1. acetylacetone (enol) adsorbed on fluorinated monoclinic ZrO2(-111), with 18.0 F per nm², coverage 0.75 per nm², intact: r²SCAN+rVV10 (remark: the surface is metastable, as it has a lower form; a bond of the surface opens) shortest O-Zr bond length between adsorbate and surface 2.14 Å, shortest donor-H-to-acceptor distance in O-H···F hydrogen bonds from the adsorbate 1.82 Å, largest change in O-H bond length on adsorption -0.055 Å, largest change in C-O bond length on adsorption 0.033 Å, largest-magnitude change in C-C bond length on adsorption (signed) -0.029 Å